crystal  space group  method  result
Y$_2$PtTe  R3m  PBEsol  elastic stiffness c13 58.91 GPa; elastic stiffness c33 122.7 GPa; elastic stiffness c44 45.38 GPa; Poisson's ratio (Hill) 0.303; longitudinal sound velocity v$_l$ (polycrystalline) 3.873 km s⁻¹; v$_t$ (polycrystal) 2.059 km s⁻¹
rhombohedral CoAlF6  R-3  PBEsol  elastic stiffness c13 26.90 GPa; elastic stiffness c33 129.7 GPa; elastic stiffness c44 61.16 GPa; maximum local spin moment 3.105 μ_B; Poisson's ratio (Hill) 0.028; longitudinal sound velocity v$_l$ (polycrystalline) 5.104 km s⁻¹
TiAgAl$_2$  I$\bar{4}$m2  PBEsol+SOC  elastic stiffness c13 81.98 GPa; elastic stiffness c33 167.0 GPa; elastic stiffness c44 51.64 GPa; Poisson's ratio (Hill) 0.296; longitudinal sound velocity v$_l$ (polycrystalline) 5.836 km s⁻¹; v$_t$ (polycrystal) 3.141 km s⁻¹
VFe$_2$Pt$_3$  P4/mmm  PBEsol  elastic stiffness c13 169.1 GPa; elastic stiffness c33 376.8 GPa; elastic stiffness c44 144.4 GPa; maximum local spin moment 2.882 μ_B; Poisson's ratio (Hill) 0.278; longitudinal sound velocity v$_l$ (polycrystalline) 5.163 km s⁻¹
Fe$_3$Co$_3$Pt$_2$Ni$_2$  P4mm  r2SCAN  elastic stiffness c13 187.6 GPa; elastic stiffness c33 264.4 GPa; elastic stiffness c44 147.3 GPa; maximum local spin moment 3.115 μ_B; Poisson's ratio (Hill) 0.313; longitudinal sound velocity v$_l$ (polycrystalline) 5.367 km s⁻¹
Sc3C  R-3m  PBEsol  elastic stiffness c13 26.28 GPa; elastic stiffness c33 134.9 GPa; elastic stiffness c44 9.99 GPa; Poisson's ratio (Hill) 0.343
Ir$_3$Zn  P$\bar{6}$m2  PBEsol  elastic stiffness c13 183.5 GPa; elastic stiffness c33 516.9 GPa; elastic stiffness c44 99.70 GPa; Poisson's ratio (Hill) 0.298; longitudinal sound velocity v$_l$ (polycrystalline) 5.071 km s⁻¹; v$_t$ (polycrystal) 2.718 km s⁻¹
ZnSiO3  R3m  PBEsol  elastic stiffness c13 124.7 GPa; elastic stiffness c33 438.6 GPa; elastic stiffness c44 87.13 GPa; Poisson's ratio (Hill) 0.352
PdNi$_4$Cu$_4$  I4/mmm  PBEsol  elastic stiffness c13 168.7 GPa; elastic stiffness c33 251.9 GPa; elastic stiffness c44 111.7 GPa; maximum local spin moment 0.310 μ_B; Poisson's ratio (Hill) 0.333; longitudinal sound velocity v$_l$ (polycrystalline) 5.494 km s⁻¹
NiCuAl$_2$  R3m  PBEsol  elastic stiffness c13 80.48 GPa; elastic stiffness c33 258.2 GPa; elastic stiffness c44 60.01 GPa; Poisson's ratio (Hill) 0.312; longitudinal sound velocity v$_l$ (polycrystalline) 5.936 km s⁻¹; v$_t$ (polycrystal) 3.105 km s⁻¹
SrNiSi2  R-3m  PBEsol  elastic stiffness c13 40.44 GPa; elastic stiffness c33 118.2 GPa; elastic stiffness c44 52.22 GPa; Poisson's ratio (Hill) 0.252; longitudinal sound velocity v$_l$ (polycrystalline) 5.861 km s⁻¹; v$_t$ (polycrystal) 3.376 km s⁻¹
Ge$_2$Sb$_4$Se$_3$Te$_5$  R3m  r2SCAN+rVV10  elastic stiffness c13 21.10 GPa; elastic stiffness c33 37.44 GPa; elastic stiffness c44 23.37 GPa; Poisson's ratio (Hill) 0.246
CdAt2  R-3m  rVV10  elastic stiffness c13 11.86 GPa; elastic stiffness c33 27.46 GPa; elastic stiffness c44 6.08 GPa; Poisson's ratio (Hill) 0.315
MnCoAl  P4/nmm  PBEsol  elastic stiffness c13 165.8 GPa; elastic stiffness c33 266.4 GPa; elastic stiffness c44 175.1 GPa; maximum local spin moment 1.387 μ_B; Poisson's ratio (Hill) 0.252; longitudinal sound velocity v$_l$ (polycrystalline) 7.298 km s⁻¹
Zr2AsN  P4/mmm  PBEsol  elastic stiffness c13 57.27 GPa; elastic stiffness c33 388.1 GPa; elastic stiffness c44 55.37 GPa; Poisson's ratio (Hill) 0.270; longitudinal sound velocity v$_l$ (polycrystalline) 6.387 km s⁻¹; v$_t$ (polycrystal) 3.583 km s⁻¹
tetragonal Rb2RuCl4Br2  I4/mmm  PBEsol  elastic stiffness c13 10.81 GPa; elastic stiffness c33 19.16 GPa; elastic stiffness c44 8.83 GPa; maximum local spin moment 1.303 μ_B; Poisson's ratio (Hill) 0.287; longitudinal sound velocity v$_l$ (polycrystalline) 2.471 km s⁻¹